At the DD-r2SCAN level, a complex of Ca on the Hf site and Ta on the Hf site in monoclinic HfO2 (minimum-energy configuration at every charge state) (remark: not checked against measurements) shows a charge-state -1 relaxation volume, Fermi level pinned to the valence band edge of 4.5 Å³, a relaxation volume in charge state -1 with the Fermi level at the conduction band minimum of 3.2 Å³, a change in formation energy per unit tensile biaxial strain in the (001) plane for charge state -1 with the Fermi level at the valence band maximum of -111 meV/% and a rate of change of formation energy with axial tensile strain, stress applied along [100] only, charge -1, electron chemical potential at the valence band maximum of -74 meV/%. According to r²SCAN, a complex of La on the Al site and La on the Al site in alpha-Al2O3 in R-3c (minimum-energy configuration at every charge state) (remark: not checked against measurements) has a charge-state +1 relaxation volume, Fermi level pinned to the valence band edge of 35.3 Å³ and a relaxation volume in charge state +1 with the Fermi level at the conduction band minimum of 43.2 Å³. According to HSE06, a complex of Ga on the Si site and Ga on the Si site in 4H-SiC in P63mc (minimum-energy configuration at every charge state) (remark: the spin is unsure; not checked against measurements) has a relaxation volume ΔV_rel of the 0 charge state of 8.5 Å³, a formation energy sensitivity to equibiaxial tensile strain in the (001) plane for the defect with charge 0, ∂E_form/∂ε of -144 meV/%, a minimum ∂E_form/∂ε over orientations, uniaxial tension along [100] with lateral relaxation, charge state 0 of -116 meV/% and a dE_f/dε for uniaxial stress ∥ [100] (ε > 0 in tension, q = 0, max. over orientations) of 62 meV/%.